| Formula | Symmetry | Case | Functional | Mean atomic volume [Å³ per atom] |
|---|---|---|---|---|
| NaSc₂BiO₆ | R3, rhombohedral | P = 16 GPa | optPBE-vdW | 12 |
| ordered Ta₁.₅Nb₀.₅Rh₂In | Amm2, orthorhombic | - | PBEsol | 17 |